Compound & System & Functional & Remark & Energy of reaction per attached molecule starting from the unfunctionalised substrate and the gas (negative if downhill) [eV] & Bare-substrate work function [eV] \\
\hline
bare Cu(111) substrate & ordered monolayer of the alkyne C6H10 (R-C≡CH → RCC* + ½ H2, R = butyl), Γ = 4.55 molecules nm⁻², 1/cell & BEEF-vdW on rev-vdW-DF2 geometries & not checked against measurements & -0.50 & 4.98 \\